First-principles data

At the B3LYP-D4/C-PCM level, the 3rd TS for In-As cleavage with HF2⁻(aq) as the etching species and the In(OH)2(H2O)-AsH2 cluster standing in for InAs (3 further explicit waters, etchant at 1 mol/L, a path on which the metal first binds the new group; at this point: In-F forms) shows an In-As bond distance (bond to the leaving group) of 2.706 angstrom, a modulus of the imaginary frequency ωi of 76 cm^-1, an incipient In–F bond length of 3.162 angstrom and a forming bond–leaving group bond angle of 73 °. According to a collision-limit estimate on ωB97M-V//PBE0-D3(BJ) with Lindemann falloff, the gas-phase reaction Al(EtCp)Cl2 → Al(cyclo[C(CH2)CHCHCHCH])Cl2 + CH3 (remark: not checked against measurements) has a log k upper limit (base 10, k in s⁻¹) at 300 °C and 100 Pa N2 of -12.0. According to ωB97M-V//PBE0-D3(BJ), the gas-phase reaction TaCl4(dmp) → TaCl4 + dmp (dmp: 3-dimethylaminopropyl) (remark: not checked against measurements) has a ΔH_diss(298 K) of the bond of 303.3 kJ/mol, a Gibbs free energy of reaction at 298 K and 1 bar of 232 kJ/mol, a Gibbs free energy of reaction at 500 K and 1 bar of 185 kJ/mol and a Gibbs free energy of reaction at 700 K and 1 bar of 138 kJ/mol. At the PBEsol on r2SCAN+rVV10 geometries level, the Ruddlesden-Popper form of Sr5Ti4O13 ((001) film at -0.5% biaxial strain, space group Ccce, the ideal Ruddlesden-Popper cell's axes a ≤ b) (remark: not checked against measurements) shows a site-averaged aa component of the Sr Born effective charge tensor of 2.48 e, an average Sr Born charge Z* parallel to b of 2.48 e, an average Born effective charge of Sr along the c axis of 2.66 e, a site-averaged aa component of the Ti Born effective charge tensor of 7.22 e, an average Ti Born charge Z* parallel to b of 7.22 e and an average Born effective charge of Ti along the c axis of 6.34 e. According to r2SCAN + Kubo-Greenwood on PBEsol geometries, a random distribution of C on the Si sublattice of cobalt disilicide in Fm-3m, cubic (9% of Si sites, equivalent to 5.8 per 100 total lattice sites, no thermal vibrations, isotropic average) (remark: not checked against measurements; many defects may have changed form on relaxing; not fully relaxed) has a ρ0 of 194 micro-ohm cm and a ρ_res/c (c = defect concentration) of 33 μΩ cm per % of sites. At the LAK on r2SCAN geometries level, an In atom (bonded to 6 O; 3.98 Å from the defect) at interstitial H (charge -1; as H on metal; nearest metals Zn at 1.6 Å, In at 2.0 Å, In at 3.3 Å, Ga at 3.4 Å and In at 3.6 Å) in a-InGaZnO (In:Ga:Zn = 2:2:1) (remark: such values missed their lab check, which had only other elements; a learned potential made the glass; usually not the lowest form at this charge; includes a lasting rearrangement of the glass; the sign means little, as η is near 1) shows a quadrupole coupling constant C_Q of ¹¹⁵In of 148 MHz. According to HSE06 ΔSCF on r2SCAN geometries, an O atom (neighbours In at 2.07 Å (which has 6 O), In at 2.09 Å (5 O), In at 2.11 Å (5 O); 2.71 Å from the defect) at interstitial H (charge -1; as H on metal; nearest metals In at 2.0 Å, In at 2.0 Å, In at 2.6 Å, In at 2.8 Å and In at 3.4 Å) in non-crystalline In2O3 (remark: not checked against measurements; a learned potential made the glass; usually not the lowest form at this charge; without the cell's charged background, about 0.2 eV higher per unit of positive charge) has an O 1s BE shift vs. mean O BE of the defect-free film of -0.88 eV. At the r2SCAN with semicore states level, an In atom (bonded to 6 O at 2.11 to 2.27 Å) in a-InGaZnO (In:Ga:Zn = 1:2:1) (quenched sample no. 1, free of defects) (remark: such values missed their lab check, which had only other elements; a learned potential made the glass; the sign means little, as η is near 1) shows a quadrupole coupling constant C_Q of ¹¹⁵In of 167 MHz.